Computed values

gaseous SiCl3(OCH2CF3), name: trichloro(2,2,2-trifluoroethoxy)silane by binary-encounter-Bethe (BEB) theory on Hartree-Fock orbitals with an ωB97M-V threshold (remark: not checked against measurements) -> total electron-impact ionization cross section Q_ion(100 eV) 17.6 Å², total electron-impact ionization cross section Q_ion(200 eV) 14.8 Å², total electron-impact ionization cross section Q_ion(500 eV) 9.12 Å², total electron-impact ionization cross section Q_ion(1000 eV) 5.65 Å²
gaseous BrCN, name: cyanogen bromide by binary-encounter-Bethe (BEB) theory on Hartree-Fock orbitals with an ωB97M-V threshold (remark: not checked against measurements) -> total electron-impact ionization cross section Q_ion(100 eV) 6.29 Å², total electron-impact ionization cross section Q_ion(200 eV) 5.01 Å², total electron-impact ionization cross section Q_ion(500 eV) 2.94 Å², total electron-impact ionization cross section Q_ion(1000 eV) 1.78 Å²
gaseous C2HF, name: fluoroacetylene by binary-encounter-Bethe (BEB) theory on Hartree-Fock orbitals with an ωB97M-V threshold (remark: not checked against measurements) -> total electron-impact ionization cross section Q_ion(100 eV) 4.75 Å², total electron-impact ionization cross section Q_ion(200 eV) 3.99 Å², total electron-impact ionization cross section Q_ion(500 eV) 2.46 Å², total electron-impact ionization cross section Q_ion(1000 eV) 1.52 Å²
gaseous C2F4, name: tetrafluoroethylene by binary-encounter-Bethe (BEB) theory on Hartree-Fock orbitals with an ωB97M-V threshold (remark: not checked against measurements) -> total electron-impact ionization cross section Q_ion(100 eV) 6.60 Å², total electron-impact ionization cross section Q_ion(200 eV) 6.19 Å², total electron-impact ionization cross section Q_ion(500 eV) 4.16 Å², total electron-impact ionization cross section Q_ion(1000 eV) 2.67 Å²
gaseous [ZnCl2]2, name: zinc dichloride dimer by binary-encounter-Bethe (BEB) theory on Hartree-Fock orbitals with an ωB97M-V threshold (remark: not checked against measurements) -> total electron-impact ionization cross section Q_ion(100 eV) 16.1 Å², total electron-impact ionization cross section Q_ion(200 eV) 13.2 Å², total electron-impact ionization cross section Q_ion(500 eV) 8.21 Å², total electron-impact ionization cross section Q_ion(1000 eV) 5.17 Å²
gaseous GeCl3(dmae), name: trichloro(2-dimethylaminoethoxy)germane by binary-encounter-Bethe (BEB) theory on Hartree-Fock orbitals with an ωB97M-V threshold (remark: not checked against measurements) -> total electron-impact ionization cross section Q_ion(100 eV) 24.2 Å², total electron-impact ionization cross section Q_ion(200 eV) 19.3 Å², total electron-impact ionization cross section Q_ion(500 eV) 11.3 Å², total electron-impact ionization cross section Q_ion(1000 eV) 6.86 Å²
gaseous PdO(OH), name: hydroxooxopalladium by binary-encounter-Bethe (BEB) theory on Hartree-Fock orbitals with an ωB97M-V threshold (remark: not checked against measurements; its ionization threshold is unsure; Hartree-Fock's electronic state may differ from DFT's) -> total electron-impact ionization cross section Q_ion(100 eV) 7.52 Å², total electron-impact ionization cross section Q_ion(200 eV) 6.61 Å², total electron-impact ionization cross section Q_ion(500 eV) 4.23 Å², total electron-impact ionization cross section Q_ion(1000 eV) 2.66 Å²
gaseous Li(OAc), name: (acetato)lithium by binary-encounter-Bethe (BEB) theory on Hartree-Fock orbitals with an ωB97M-V threshold (remark: not checked against measurements) -> total electron-impact ionization cross section Q_ion(100 eV) 8.62 Å², total electron-impact ionization cross section Q_ion(200 eV) 7.20 Å², total electron-impact ionization cross section Q_ion(500 eV) 4.41 Å², total electron-impact ionization cross section Q_ion(1000 eV) 2.72 Å²